W2N in P63/mmc, hexagonal, at 600 K by r²SCAN => 100 × F_cubic/F_harmonic at classical thermal displacements 17, Γ_4ph as a percentage of Γ_total for heat-carrying phonons 19, wave-like tunneling share of κ_L in percent 0.00